First-principles data

Experimentally, NTh (Fm-3m) has a Debye temperature of 284 K (calorimetric). MACE-MPA-0 (machine-learned potential) predicts that rock salt NTh has a longitudinal speed of sound in a polycrystal of 4.885 km/s, a transverse speed of sound in a polycrystal of 2.647 km/s and an elastic Debye temperature of 339.1 K.

PBEsol gives ordered HgSe₀.₅Te₀.₅ (P3m1, no. 156) (+3% uniaxial strain parallel to [11-20]) an energy relative to the unstrained cell of 3.036 meV/atom and a uniaxial stress, positive in tension of 1.030 GPa.

PBE predicts that Ni₅Pd₃ intermetallic (I4/mmm, no. 139) ((001) in-plane biaxial strain of -1%) has a volume of 13 Å³/atom.

r²SCAN+rVV10 predicts that YCl (F-43m) (remark: doubtful: the average over energy may be far from the value at the Fermi level itself, and can even change the other way) has a density of states within about 0.2 eV of the Fermi level of 0.784 states/eV per atom.

rev-vdW-DF2 gives BN (P-6m2, no. 187) ((0001) in-plane biaxial strain of -1.5%) an energy relative to the unstrained cell of 14.32 meV/atom and a mean in-plane stress, positive in tension of -17.60 GPa.

r²SCAN predicts that the lithium vanadium niobium oxide Li₂VNbO₆ (Fm-3m, no. 225) has a density of 3.810 g/cm³, a mean distance to the nearest neighbour of 2.031 Å, a lattice constant a of 7.620 Å and a mean distance from the V site to its 6 nearest neighbours of 1.851 Å.

PBE predicts that ordered ZnS₀.₆Se₀.₄ (R3m, no. 160) (+2% uniaxial strain parallel to [1-100]) has an energy relative to the unstrained cell of 2.145 meV/atom and a uniaxial stress, positive in tension of 1.627 GPa.

MACE-MPA-0 (machine-learned potential) gives Pt₃Cd₃Ga₂ intermetallic (Pmm2, no. 25) a formation energy of -0.3 eV/atom.

PBE predicts that ordered Hf₀.₅Ti₀.₅VO₄ (C222, no. 21) has a calculated band gap of 0.0 eV.

rigid-ion Morse (force field) gives ordered Mg₀.₅Zn₀.₅O (R-3m, no. 166) ((0001) in-plane biaxial strain of +2.4%, no out-of-plane cell relaxation) a lowest optical phonon at the zone centre (negative if imaginary) of 166.6 cm⁻¹.

r²SCAN gives the yttrium aluminum indium nitride YAlIn₂N₄ (Pmm2, no. 25) (lattice parameters set to YSc₂AlN₄ values) a mean distance to the nearest neighbour of 2.192 Å and a mean distance from the In site to its 6 nearest neighbours of 2.304 Å.

LDA gives CuGaSeTe (P3m1) (remark: doubtful: it includes the strain energy of another functional's geometry) a formation energy of 0.0 eV/atom.

LDA gives WMoSi2C4 (P3m1) (+1% biaxial strain in the (0001) plane) a density of states within about 0.2 eV of the Fermi level of 0.371 states/eV per atom.

PBE gives BiMn₂O₆Sb (R3, no. 146) (FM ordering) a largest spin moment on one atom of 3.739 μB.

r²SCAN predicts that tetragonal NbRu has a density of states within about 0.2 eV of the Fermi level of 1.113 states/eV per atom and a mean Fermi velocity of 4.803 10⁵ m/s.

PET-MAD-S 1.6 (machine-learned potential) predicts that Ni5Ge3 (C2/c) (-3% biaxial strain in the (100) plane) has an energy relative to the unstrained cell of 15.85 meV/atom and a mean in-plane stress, positive in tension of -7.326 GPa.

PBEsol predicts that La₄P₂S₃ (P-6m2, no. 187) has a formation energy of -1.6 eV/atom.

PBEsol predicts that Ge₂Si (C2/m, no. 12) has a lowest optical phonon at the zone centre (negative if imaginary) of 82.17 cm⁻¹.

SCAN predicts that ordered Ta₀.₅Nb₀.₅As₀.₅P₀.₅ (Imm2, no. 44) has a density of states within about 0.2 eV of the Fermi level of 0.149 states/eV per atom.

LAK predicts that NbMoPt₂ intermetallic (Pm, no. 6) ((001) in-plane biaxial strain of -2%) has a density of states within about 0.2 eV of the Fermi level of 0.725 states/eV per atom.

PBEsol predicts that ScLuAl2O6 (P21/c) has a calculated band gap of 3.0 eV.

r²SCAN+rVV10 gives the titanium niobium silicide TiNbSi₄ (Amm2, no. 38) ((001) in-plane biaxial strain of -4.5%) a density of states within about 0.2 eV of the Fermi level of 0.450 states/eV per atom.

PET-MAD-S 1.6 (machine-learned potential) predicts that NaCl-type SeY (remark: without LO-TO splitting) has a highest zone-center phonon of 203 cm-1.

PBE+D3(BJ) gives Mn₂Sb₂Te₅ (P-3m1, no. 164) (+1.5% uniaxial strain parallel to [11-20]) a calculated band gap of 0.0 eV.